Calculated properties

Compound, System, Method, Remark, "Log10 of the defect's diffusivity in cm²/s (charge +2, at 100 °C)", "Log10 of the defect's diffusivity in cm²/s (charge +2, at 200 °C)", "Log10 of the defect's diffusivity in cm²/s (charge +2, at 300 °C)", "Log10 of the defect's diffusivity in cm²/s (charge +2, at 400 °C)"
O-site vacancy in a low-density amorphous InGaZnO4 model (5.53 g/cm³), 168-atom sample no. 8, HSE06 + transition-state theory with r2SCAN prefactors, a learned potential made the glass; not checked against measurements, -18.9, -15.4, -13.2, -11.7